Calculated properties

## Sc2Pd5Al (Pbam), neutral Pd vacancy (next to 2 Al, 6 Pd and 4 Sc), 32-atom simulation cell, with respect to the elemental phases
DFT-PBEsol results
formation energy E_f: 1.75 eV

## Nb2AlC MAX phase (P63/mmc), Ca substituting for Nb, 25% Ca
PBEsol+SOC results
density of states within about 0.4 eV of the Fermi energy: 0.550 states/eV per atom

## Ba2GeSe4 (P21/m), Pb substituting for Ge, 1 in 4
LAK results
theoretical maximum gap around the Fermi energy: 1.462 eV
theoretical E_LUMO − E_HOMO: 1.462 eV

## Ba3Cu2O5, (010) film, about 8 Å thick (on the ordered crystal's own axes), with Ca for the outermost Ba
DFT-PBEsol results
⟨d_NN⟩: 2.079 Å
thickness between the outermost atoms: 6.631 Å
nearest-neighbour distance from a substitution site to the rest of the slab: 2.364 Å